Simulation summary

Formula; Case; Theory; Cl 3p share of the orbital emptied by vertical ionization [%]; Root-mean-square radius of the orbital emptied by vertical ionization [Å]
gaseous MoCl5(hmds); name: (bis(trimethylsilyl)amido)pentachloromolybdenum; ωB97M-V//ωB97X-D3(BJ); 99; 2.3